Simulation summary

tetragonal Cu3La2Sr2O10 (space group I4/mmm, #139) by r²SCAN => formation energy per atom -2.2 eV per atom
rhombohedral NbScC2 (space group R-3m, #166) by r²SCAN => formation energy per atom -0.7 eV per atom